Simulation summary

GaP, Mg–vacancy complex (Mg$_{Ga}$–V$_{P}$), charge -3, spin 1/2, about Cs symmetry, nucleus: P with 4 Ga at 2.36 to 2.38 Å, 6.27 Å from the atom with the most spin, mean of 2 alike; r²SCAN on HSE06 geometries (remark: the isotropic part lacks core polarization); ³¹P isotropic hyperfine interaction a$_{iso}$: 46.0 MHz; ³¹P anisotropic hyperfine coupling constant b (A∥ = a + 2b): 7.07 MHz
zinc-blende InP in F-43m, N on P's site next to O on P's site, charge 0, spin 1/2, about Cs symmetry, nucleus: P with 4 In at 2.56 Å, 6.55 Å from the atom with the most spin, mean of 2 alike; HSE06 (remark: the isotropic part lacks core polarization); ³¹P isotropic hyperfine interaction a$_{iso}$: 35.5 MHz; ³¹P anisotropic hyperfine coupling constant b (A∥ = a + 2b): 3.74 MHz